Computed values

[r²SCAN-L] hexagonal close-packed aluminum, under +2.4% shear between [1-100] and [0001]: near-Fermi-level density of states (DOS, window half-width ≈ 0.2 eV) = 0.408 states/eV per atom, average vF = 14.27 10⁵ m/s, ΔE vs. the undeformed cell = 1.460 meV/atom, shear stress τ = 0.785 GPa
[rVV10] GeS3Se3Sn2 (space group P3m1): formation energy = -0.29 eV atom⁻¹
[PET-OMAD-S (machine-learned potential)] CaScAu2Ga2 (space group P-3m1): cell volume per atom = 19.7 Å^3/atom
[SevenNet-0 (machine-learned potential)] Cu2MgSeSiTe3 (space group Cm): minimum optical phonon frequency ω_min at the Γ point (imaginary modes negative) = 47.88 cm-1
[PET-OMAD-S (machine-learned potential)] As7B2Ga2In3 (space group R3m) (remark: without LO-TO splitting): highest-frequency Γ mode without LO–TO splitting = 603 cm-1
[PBEsol+SOC] Mo3Co2Ni (space group P-6m2), on the lattice of Mo3Ru2Ni (remark: doubtful): net magnetization = 0.21 Bohr magnetons per atom
[MS1] Pb3SSe3Zn (space group Amm2): formation energy = -0.45 eV atom⁻¹
[GGA-PBEsol] CrB-type zirconium monosilicide: near-Fermi-level density of states (DOS, window half-width ≈ 0.2 eV) = 0.279 states/eV per atom, average vF = 4.997 10⁵ m/s, polycrystalline shear modulus in the Voigt-Reuss-Hill approximation = 97.40 GPa, Hill Young's modulus EH = 240.8 GPa, νH = 0.236, polycrystalline longitudinal sound velocity = 7.011 km s⁻¹